## A15 V3Ir
PET-OMat-S (machine-learned potential) results
remark: doubtful: the differences between the cells may be largely numerical noise or rounding; without LO-TO splitting
ω_max(Γ): 332 cm-1